Calculated properties

Compound; Case; Method; Remark; Result
AlMe2Cl adsorbed on amorphous Al2O3 with 7.2 F per nm²; coverage 0.90 per nm², intact; r2SCAN+rVV10; "one small patch, and a learned potential made the glass; the surface is metastable, as it has a lower form; a bond of the surface opens"; "min. d(Cl–Al), adsorbate Cl to surface Al 2.30 Å; min. d(Al–F), adsorbate Al to surface F 1.84 Å; largest Al-Cl bond length change upon adsorption 0.229 Å"
Al(CH3)2Cl2 adsorbed on the (110) facet of Al3Ti with Al as the terminating layer; -; rev-vdW-DF2; -; "minimum bond length from adsorbed-species chlorine to surface aluminum 2.42 Å; Al–C bond length in the adsorbate 1.95 Å; Al–Cl bond length in the adsorbate 2.31 Å"
GaCl3 adsorbed on bare NiAl(110); coverage 1.08 per nm², intact; r2SCAN+rVV10; at best metastable, as a reacted form is lower in r2SCAN+rVV10; "min. d(Cl–Al), adsorbate Cl to surface Al 2.36 Å; min. d(Ga–Ni), adsorbate Ga to surface Ni 2.27 Å; largest Ga-Cl bond length change upon adsorption 0.295 Å"
Al(CH3)2ClF adsorbed on Al-terminated Al3Ta(110); -; rev-vdW-DF2; -; "minimum bond length from adsorbed-species chlorine to surface aluminum 2.42 Å; minimum bond length from adsorbed-species fluorine to surface aluminum 1.86 Å; maximum Al–C bond distance in the adsorbate 1.96 Å; Al–Cl bond length in the adsorbate 2.32 Å; Al–F bond length in the adsorbate 1.82 Å"